First-principles data

Compound & System & Method & Remark & Result \\
\hline
Mo(110) surface with a 1/2 ML (2×1) oxygen overlayer in threefold sites & F atom (bonded to C, and to Mo of the surface; one of 3 alike) of intact adsorbed hexafluorobutadiene, surface coverage 0.89 nm⁻² & r²SCAN ΔSCF on r²SCAN+rVV10 geometries & its lab check passed, but had no case like this; a bond of the surface opens & core-level F 1s binding energy (from the Fermi level, calibrated to one measured line) 685.91 eV \\
isolated V⁰–Te⁰ atom pair & energies in the center-of-mass system, collision at zero impact parameter, lowest state found & scalar-relativistic Hartree-Fock & not checked against measurements & distance of closest approach (at 1 eV) 2.086 Å; distance of closest approach (at 3 eV) 1.967 Å; distance of closest approach (at 10 eV) 1.730 Å; distance of closest approach (at 30 eV) 1.451 Å; distance of closest approach (at 100 eV) 1.144 Å; distance of closest approach (at 300 eV) 0.870 Å \\